Simulation summary

HSE06 gives the tetragonal Hf2 La2 O5 Se2(101) surface (I4/mmm) (slab thickness = 4.0 Å) an electron affinity of 2.16 eV.
HSE12s predicts that the (10-10) surface of Li3LaAs2 (P-3m1) (14.9 Å film) has an ionization potential of 4.27 eV.
PBEsol gives trigonal Al1 Cu6 Y2 (P-3m1) a density of states within about 0.4 eV of the Fermi level of 0.504 states/eV per atom.
HSEsol predicts that the monoclinic Ge3 S2 Se3 Sn2(010) surface (Cm) (slab thickness = 7.9 Å) has an ionization potential of 5.00 eV.
optB88-vdW predicts that rhombohedral Ca1 Ir1 O3 (R-3) (remark: doubtful: it includes the strain energy of another functional's geometry) has a formation energy of -1.92 eV per atom.
PBEsol predicts that the (110) surface of TiCrIrZn (F-43m) (10.7 Å film) has a calculated band gap of 0.00 eV.
PET-OMat-S (machine-learned potential) gives the Al_{Ga} defect (8-fold site) in tetragonal Ga3 Ti4 V1 (I4/mmm) (1 out of 12) a substitution energy of 0.15 eV.
PBEsol gives rhombohedral Al1 As3 In4 Sb2 (R3m) a volume of 29.6 Å³ per atom.
r2SCAN+rVV10 predicts that the monoclinic Co1 P2 Ru1(001) surface (P2_1/m) (slab thickness = 5.8 Å) has a surface energy of 2.07 J/m².
LAK gives trigonal C1 Ge3 Sn2 (P3m1) a density of states within about 0.4 eV of the Fermi level of 0.091 states/eV per atom.
r2SCAN gives the (10-10) surface of NiAs-type CoS (P63/mmc) (8.6 Å film) a mean distance to the nearest neighbour of 2.238 Å, a distance between the film's outermost nuclei of 7.473 Å and a shortest distance between two atoms of 2.187 Å.
r2SCAN predicts that monoclinic Mo1 W5 (C2/m) has a volume of 15.9 Å³ per atom.
rMS-RPBEl predicts that the (100) surface of KMoPO5Cl (P4/nmm) (9.7 Å film) has a net magnetic moment of 0.11 μB per atom.
PBEsol predicts that Zn substituting for Al in Fe5Al2Si (Fmmm) (1 in 8) has a density of states within about 0.4 eV of the Fermi level of 0.761 states/eV per atom, a net spin moment of the cell of 0.049 μB and a largest spin moment on one atom of 2.092 μB.
LDA gives the (11-20) surface of CuPt-ordered Ga2PAs (R3m) (5.9 Å film) an ionization potential of 5.38 eV.
MS1 predicts that the Bi_{Hg} defect (3-fold site) in triclinic Cs2 Hg3 S8 Sn2 (P-1) (1 out of 6) (remark: doubtful: it includes the strain energy of another functional's geometry) has a substitution energy of 1.37 eV.